Computed values

Calculations on Fe₃Au₃O₈ (space group R32) (-1% isotropic strain within the (0001) plane) with DFT (PBE) yield a N(E) within ~0.4 eV of EF of 0.581 states/eV per atom, a spin polarisation of the electronic states near the Fermi level of -57.82 %, a max. atomic spin moment ms of 2.447 μB, a strain energy of 1.099 meV per atom and an avg. in-plane stress (+ = tension) of -1.391 GPa.
Calculations on Ti₇CrN₈ (space group P-3m1) with DFT (PBE) yield a N(E) within ~0.4 eV of EF of 0.461 states/eV per atom, a spin polarisation of the electronic states near the Fermi level of -4.59 % and a max. atomic spin moment ms of 1.624 μB.